Simulation summary

formula & symmetry & system & method & density of states within about 0.4 eV of the Fermi level [states/eV per atom] \\
\hline
Pd$_{7}$SnP$_{2}$ & #69 & substitutional Zn impurity at the Pd site ($\mathrm{Zn_{Pd}}$) (12-fold site), 1 in 21 & DFT-r2SCAN & 0.455 \\